Task: estimate the r2SCAN with semicore states result for an O atom (bonded to 2 Ga and 1 Zn at 1.87 to 2.03 Å) in a-InGaZnO4 at a low density of 4.75 g/cm³ (sample 5, generated by quenching, no defect introduced) (remark: such values missed their lab check; a learned potential made the glass; the sign means little, as η is near 1).
Answer: ¹⁷O QCC (C_Q) 5.13 MHz